Simulation summary

## Cs₄AgAu₃ [Im3̄m]
the RPA on the volume (on r²SCAN's orbitals) results
volume by the RPA: 39.04 Å³ per atom

## zirconia [C2/c], treated as non-magnetic
DFT (r2SCAN) results
formation energy: -3.53 eV/atom
experimental value: ZrO2 (phase not stated): formation enthalpy -1097.5 kJ/mol (298 K)

## Mn₃O₂Te [Ibam]
DFT (r2SCAN) results
theoretical band gap: 0.54 eV

## erbium cobaltite perovskite
r²SCAN+rVV10 results
formation energy: -2.73 eV/atom

## La2MoN3 [P21/m]
DFT (r2SCAN) results
net magnetic moment: 0.00 μB/atom

## Li₂CdSiTe₄ [I4̄2m]
r²SCAN+rVV10 results
net magnetic moment: 0.00 μB/atom

## In₂GeSe₅ [P2₁/c]
r²SCAN+rVV10 results
net magnetic moment: 0.00 μB/atom

## rock-salt strontium selenide, treated as non-magnetic
DFT (r2SCAN) results
bulk modulus: 45 GPa
experimental value: SrSe (Fm-3m): bulk modulus 45 GPa

## Mg₁₁Mn₇Fe₂GaRhTiGe₇O₄₀ [R3m]
r²SCAN+U results
density: 4.79 g/cm³

## AuPO₃ [Pnna]
DFT (r2SCAN) results
shear modulus: 9 GPa
Young's modulus: 23 GPa

## Sc4TiMn2Ni [R-3m], double counting: fixed, bands: pbesol, kelvin: 600
PBEsol+DMFT at 600 K with a fixed double counting, paramagnetic results
paramagnet's gap by DMFT: 0.0 eV
paramagnet's largest lasting local moment along one axis by DMFT: 2.26 μB
largest instantaneous local moment along one axis by DMFT: 2.87 μB

## NaAl(CO₃)₂ [R3̄]
derived from diffusion Monte Carlo on cohesion (with LDA's fixed nodes) and from the RPA on formation and cohesion (on r²SCAN's orbitals) results
shortfall of the RPA's cohesive energy: 0.33 eV per atom